Crystal	Space group	Theory	Result
AgTiB	R3m	r²SCAN	electronic DOS at the Fermi energy 0.45 per eV per atom
YCu3Rh4O12	Im-3	r2SCAN+U	average Y Bader charge 2.26 e; average Cu Bader charge 1.20 e; average Rh Bader charge 1.60 e; average O Bader charge -1.02 e
TiFePtAl	F-43m	r²SCAN	electronic DOS at the Fermi energy 0.31 per eV per atom
Rb$_{2}$B$_{10}$O$_{14}$(OH)$_{4}$·H$_{2}$O	P$\bar{1}$	r2SCAN shifted to the HSE06 gap	photon energy at which the direct absorption coefficient reaches 1 μm⁻¹ 8.21 eV; calculated onset energy in excess of the band gap E$_{g}$ 0.48 eV; photon energy at which the direct absorption coefficient reaches 10 μm⁻¹ 8.73 eV; direct absorption coefficient at 589 nm 0.00 per μm; photovoltaic efficiency limit of a 0.5 μm film from direct optical transitions 0.0 %